Within r²SCAN, Y₄HfN₅ (space group I4) is found to have a bulk modulus of 181 GPa.

Within PBEsol, BaNbF₇ (space group Pa3̄) is found to have a cell volume per atom of 13.4 Å^3/atom.